Calculated properties

r2SCAN meta-GGA gives the (110) face of Zn2OSe (space group I-42d) (3.6 Å thin film) an EA of 3.38 eV. HSE06 hybrid DFT predicts that ZrCoC (space group P-62m) (remark: doubtful: it includes the strain energy of another functional's geometry) has an E_form of -0.40 eV atom⁻¹. DFT (PBEsol) predicts that a neutral missing lanthanum atom (v_La) in La3Co2In4 (space group P3) (27-atom supercell) has a maximum displacement of a host atom from its unrelaxed position of 0.457 Å. DFT (PBEsol) gives the (010) surface of HfGeN2O (space group Cc) (12.3 Å film) a calculated energy gap of 1.91 eV. r2SCAN+rVV10 gives an isolated sheet of HfTi2Se6 (space group P-31m) (2-layer) (remark: doubtful: the gap is so narrow that the bands may be crossed or inverted) a calculated lowest direct bandgap of 0.483 eV. DFT (PBEsol) gives the (11-20) face of PdNi3 (space group R-3m) (6.4 Å thin film) a work function φ of 4.69 eV. DFT (PBEsol) predicts that Ba4CuAu3As4 (space group Imm2) has a volume of 26.3 Å³/atom. WC predicts that Au3Ag2In (space group Pmmn) (remark: doubtful: it includes the strain energy of another functional's geometry) has an E_form of -0.10 eV atom⁻¹. r2SCAN meta-GGA gives Pd3AgCu2Au2In4 (space group P3m1) a volume of 17.0 Å³/atom. HSE06 hybrid DFT gives YScTa2Ir4P4 (space group Pm) a calculated energy gap of 1.08 eV. rev-vdW-DF2 predicts that InGaTe5 (space group Cmc2_1) has a mixing enthalpy with respect to Cmc21 Ga2Te5 and Cmc21 In2Te5 of 2.988 meV atom⁻¹. r2SCAN meta-GGA gives antimony-site tin (Sn_Sb) (site 1 of 4) in Ga5Al3As4Sb4 (space group Cm) (1 of 8 replaced) a lattice parameter a of 27.56 Å, a lattice parameter b of 4.173 Å, a lattice constant c of 7.209 Å, a ⟨d⟩ from the doped site to its 4 NNs of 2.603 Å and a lattice volume change on a per-atom basis of -0.069 %.